First-principles data

reaction TiCpCl3(g) + 7 SiH2I2(g) → TiSi2(s) + CpH(g) + 7/2 SiI4(g) + 3/2 SiCl2(g) + 13/2 H2(g) by r2SCAN+rVV10//rev-vdW-DF2 (remark: this method missed its lab check, putting depositions too far uphill) -> electronic reaction energy 3.47 eV, reaction free energy with each gas at 1 bar (200 °C) 1.25 eV, reaction free energy with each gas at 1 bar (300 °C) 0.84 eV, reaction free energy with each gas at 1 bar (400 °C) 0.42 eV
4H-SiC (P63mc), Os on Si's site, 4H polytype, charge +2, spin 1, on the quasi-cubic site of Si, about C3v symmetry, nucleus: Si with 4 C at 1.86 to 1.94 Å, 3.11 Å from the atom with the most spin, mean of 3 alike by HSE (remark: the isotropic part lacks core polarization) -> isotropic ²⁹Si hyperfine coupling a -19.8 MHz, axial ²⁹Si hyperfine coupling b (A∥ = a + 2b) -2.97 MHz
shorted capacitor of tetragonal (P4mm) PbZr0.5Ti0.5O3 (001) between Ru(0001) electrodes, 11 cation planes thick, ending in (Zr,Ti)O2, ordered alloy, hcp Ru strained to fit the film, abrupt single-domain model by LDA on r2SCAN+rVV10 geometries (remark: the same calculation in r2SCAN+rVV10 missed its lab check; includes any change in the interface's bonding) -> change in the electron barrier on polarization switching (pointing away from the electrode minus toward it) 0.26 eV
layered hexagonal (held flat) ZnO with Be on 25% of the cation sites, clamped to the wurtzite phase's (0001) plane at -3% biaxial strain, one quasi-random Zn36Be12O48 cell by r2SCAN+rVV10 -> effective coordination number of Zn 3.5, mean bond length of Zn 1.922 Å, effective coordination number of Be 3.1, mean bond length of Be 1.557 Å, effective coordination number of O 2.7, mean bond length of O 1.746 Å
amorphous GaZnO_x (Ga/Zn = 2/1), Ga atom (neighbours O at 1.82, 1.84, 1.86 and 1.90 Å; nearest metal Ga at 3.02 Å; 2.58 Å from the defect) at interstitial H (charge +1; as a hydroxyl; nearest metals Ga at 2.4 Å, Zn at 2.5 Å, Ga at 2.5 Å, Ga at 2.6 Å and Zn at 3.3 Å) by r2SCAN ΔSCF (remark: not checked against measurements; a learned potential made the glass; without the cell's charged background, about 0.2 eV higher per unit of positive charge) -> core-level Ga 2p binding-energy shift (relative to its element's mean in the defect-free film) 0.73 eV
organosilicate glass (SiCOH) with one methyl group to each Si (modelled as Si22C22O33H66), reaction Si-CH3 + CH3OH → Si-OCH3 + CH4 of one molecule with one Si-CH3 bond, at one 1.84 Å bond picked for a low transition state, with the attacked Si bonded to 3 O and 1 C, and the leaving C to 3 H and 1 Si at angles of 111°, 111° and 112° to the bond by r2SCAN+rVV10 (remark: barely checked against measurements; the glass is a bond-switching model; probably about 0.2 eV too low, to judge by coupled cluster on molecules) -> transition-state energy (relative to the free gas and the empty glass) 1.47 eV, activation barrier (from the molecule's lowest state beside the bond) 2.04 eV
Co (Fm-3m, No. 225), solute element Si at the (111)-oriented free surface, Si substituting for an edge Co atom of the close-packed B-type step (triangular microfacet) on unreconstructed vicinal (332), terrace width 11.3 Å, one Si per 7.3 Å of step by GGA-PBEsol (remark: converged only to about 0.04 eV) -> change in the work function from the clean surface's 0.08 eV
antipolar Pbca phase of Hf₀.₅Zr₀.₅O₂ with Ge and Ti substituted on 6.25% and 6.25% of the cation sites, respectively, zero stress, one Hf₁₄Zr₁₄Ge₂Ti₂O₆₄ special quasirandom structure (SQS) by r²SCAN (remark: not checked against measurements) -> shortest edge of the pseudocubic cell 4.988 Å, middle edge of the pseudocubic cell 5.055 Å, longest edge of the pseudocubic cell 5.209 Å